Calculated properties

* slab model of the tetragonal Hf0.5Zr0.5O2 (101) surface (P42/nmc, free-standing, 6 cation layers), indexed on a 3.6 × 3.6 × 5.2 Å cell, Hf and Zr in alternate planes, bare, doped with 2 Sm for Hf and 1 O vacancy per 45 Å² cell, dopants in the second cation layer: r2SCAN+rVV10 (remark: not checked against measurements) mean effective coordination number (ECoN) of Sm 7.7, average Sm bond length 2.367 Å, mean Sm Bader charge 2.15 e, minimum distance between samarium atoms 3.60 Å, smallest separation between samarium and a vacant oxygen site 4.01 Å, average change in the vectors between bonded atoms far from any dopant 0.05 Å